{"formula": "half-Heusler AsCoTi", "xc": "PBEsol", "remark": "without LO-TO splitting", "highest optical phonon frequency at Γ [1/cm]": 292}
{"formula": "CaClO₂Sb", "sg": "P2₁/m, #11", "xc": "r2SCAN", "remark": "without LO-TO splitting", "highest optical phonon frequency at Γ [1/cm]": 650}
{"formula": "InMgPdSn", "sg": "P3m1, #156", "xc": "PBEsol", "remark": "without LO-TO splitting", "highest optical phonon frequency at Γ [1/cm]": 232}
{"formula": "HfMo₂N", "sg": "P4/nmm, #129", "xc": "r2SCAN", "remark": "without LO-TO splitting", "highest optical phonon frequency at Γ [1/cm]": 583}
{"formula": "AlLuO₈Ta₂", "sg": "P2/m, #10", "xc": "PBEsol", "remark": "without LO-TO splitting", "highest optical phonon frequency at Γ [1/cm]": 820}
{"formula": "CoTe₅", "sg": "P2/m, #10", "case": "external pressure of 1 GPa", "xc": "HSE06", "remark": "doubtful; without LO-TO splitting", "highest optical phonon frequency at Γ [1/cm]": 240}
{"formula": "Ni₂V₃", "sg": "I4/mmm, #139", "case": "+2% strain along [001], no Poisson relaxation", "xc": "MEAM (force field)", "remark": "without LO-TO splitting", "highest optical phonon frequency at Γ [1/cm]": 367}
{"formula": "CaMgSi", "sg": "P4/nmm", "xc": "PBEsol", "remark": "without LO-TO splitting", "highest optical phonon frequency at Γ [1/cm]": 314}